Simulation summary

Na2BaCaCl6 (space group R3) by r2SCAN+rVV10 => electron effective mass m$_n$* (density of states) 0.46 m₀, effective density of states at the conduction band edge at room temperature 8e+18 cm^-3, energy separation to the next conduction band 0.84 eV, effective mass (holes) 8.9 m₀, m*$_{DOS}$,h 10 m₀, N$_V$ (300 K) 8.2e+20 cm^-3
EuBi$_2$S$_4$ (space group Pnma) by r2SCAN => Pugh's ductility index (B/G) 2.03, speed of sound (longitudinal) 3.78 km s⁻¹, transverse elastic wave velocity v$_t$ 2.06 km s⁻¹, v$_m$ 2.30 km s⁻¹, Debye temperature (Θ$_D$) 234 K, minimum lattice contribution to the thermal conductivity 0.52 W/(m·K)
orthorhombic Ni2Pt4ScTa (space group Pmm2) by r2SCAN => Ni–Pt nearest-neighbor distance 2.67 Å, Ta–Pt nearest-neighbor distance 2.69 Å, Sc–Pt nearest-neighbor distance 2.71 Å
Sr$_2$CrF$_8$ (space group C2/m) by r2SCAN+U => avg. spin mag. moment per Cr (own + induced) 2 μB
HfTaMo$_2$ (space group P4/mmm) by r2SCAN => volume-normalized absorption cross section of a small nanosphere in water (400–700 nm) 16 μm²/μm³, volume-normalized absorption cross section of a small nanosphere in water (700–1350 nm) 3.5 μm²/μm³
LaY$_5$N$_6$ (space group C2/m) by r2SCAN => elastic modulus c$_{46}$ -2.4 GPa
La$_8$O$_5$N$_3$ (space group R$\bar{3}$m) by r2SCAN => reflectance at 450 nm 6 %, reflectance at 550 nm 35 %, reflectance at 633 nm 83 %, reflectance at 650 nm 87 %
Ba$_3$MnPu$_2$O$_9$ (space group P$\bar{3}$m1) by r2SCAN+U => absolute value of the spin moment μ$_S$ at the Mn site (SOC included) 4.00 μB, absolute value of the spin moment μ$_S$ at the Pu site (SOC included) 2.77 μB
tetragonal La$_2$CoO$_4$ (space group I4/mmm) by r2SCAN+U => number of electrons in occupied 2p states per O atom 4.9, mean energy of the filled oxygen 2p states measured from the valence band edge -3.30 eV
AcRhF7 (space group P21) by HSE06 => calculated minimum direct band gap 2.34 eV
Fr$_2$ZnPb (space group Cmcm) by r2SCAN => number of electrons in occupied 3d states per Zn atom 10, mean energy of the filled zinc 3d states measured from the valence band edge -7.13 eV, number of electrons in occupied 6s states per Pb atom 1.8, mean energy of the filled lead 6s states measured from the valence band edge -8.02 eV, number of electrons in occupied 6p states per Pb atom 3.9, mean energy of the filled lead 6p states measured from the valence band edge -1.09 eV
PaON (space group Pnma) by r2SCAN => ΔE(VB1–VB2) 0.00 eV
SrSbTeO6 (space group P-31c) by r2SCAN => effective mass of conduction electrons within the a–b plane 0.88 m₀, electron effective mass along c 5.2 m₀
AgMgInF$_6$ (space group P4$_2$nm) by r2SCAN => dE_g/dP -19.7 meV/GPa, calculated hydrostatic deformation potential of the gap (dE_g/dlnV) 1.67 eV, calculated direct band gap deformation potential ∂E$_g$,dir/∂ln V 1.39 eV, B 84.6 GPa
vacancy-ordered double perovskite Rb$_2$PdCl$_6$ by r2SCAN+rVV10 => formation energy per atom -1.50 eV atom⁻¹
PdCu$_4$Au (space group F$\bar{4}$3m) by r2SCAN => elastic modulus c$_{11}$ 215 GPa, elastic modulus c$_{12}$ 136 GPa, elastic modulus c$_{44}$ 61.0 GPa